Simulation summary

We ran r²SCAN+rVV10 on the reaction PH3(g) + H* → PH2* + H2(g) (exchange with a surface group; the two bonds swap partners) at a surface Si atom at a step's edge on H-covered Si(001)-2×1 with unrebonded SB steps (surface cell area 4.73 nm²) and found that its d(P–Si) at the TS (bond formed) is 2.28 angstrom, its transition-state interatomic distance of the H–H bond made in the reaction is 1.33 angstrom, its TS bond length of the P–H bond that is cleaved is 1.50 angstrom, its TS bond length of the Si–H bond that is cleaved is 1.83 angstrom and its minimum possible magnitude of the imaginary frequency at the saddle point is 1304 cm⁻¹.